First-principles data

When LN-type zinc metatitanate ([0001] axis strained uniaxially by -3%) is calculated with HSE06+BSE, the binding energy of the lowest direct exciton is 0.467 eV, the energy of the lowest bright exciton is 4.234 eV and the refractive index at 589 nm with excitons is 2.467.

When TlNa2PO4 (I-42m, No. 121) is calculated with SevenNet-l3i5+D3(BJ) (machine-learned potential), the bulk modulus is 54 GPa.

When diphosphorus trisulfide (P2_1/c, No. 14) is calculated with DFT-LDA, the volume is 20 Å³/atom.

We ran r²SCAN on Zn3Hf (I4/mmm, No. 139) and found that its density of states within about 0.4 eV of the Fermi level is 0.294 states/eV per atom and its highest zone-centre vibration of the computed cell is 214.0 cm⁻¹.

We ran HSE on ordered Ga0.4Al0.6P0.2Sb0.8 (R3m, No. 160) and found that its calculated smallest direct gap is 0.668 eV.

When MoTi4 (I4/m, No. 87) is calculated with HSE, the density of states within about 0.2 eV of the Fermi level is 1.112 states/eV per atom.

We ran HSE on ordered ScAl0.5Ga0.5 (P4/mmm, No. 123) (at the lattice parameters of Sc2ZnGa) and found that its calculated band gap is 0.0 eV.

When Au3AgCs6I2 (I4mm, No. 107) is calculated with GGA-PBEsol, the hole mass (harmonic mean over directions) is 0.331 m_e, the shear modulus (Hill average) is 7.59 GPa, the Young's modulus (Hill average) is 19.03 GPa, the highest zone-centre vibration of the computed cell is 78.87 cm⁻¹, the energy of mixing from Cs3Au2I and Cs3Ag2I in the P4/mmm structure is 1.230 meV/atom and the Poisson's ratio (Hill average) is 0.253.